HSE06 gives Ac1 Gd3 O16 V4 (space group No. 21) a calculated Eg^SOC of 4.51 eV.

r²SCAN gives Ca2 Ga3 Mg1 Pt2 (space group No. 8) a calculated Eg^SOC of 0.00 eV.

r²SCAN gives Bi1 Mg4 Sn1 (space group No. 15) a calculated Eg^SOC of 0.00 eV.

r²SCAN predicts that In5 Ir2 Sr1 (space group No. 71) has a calculated Eg^SOC of 0.00 eV.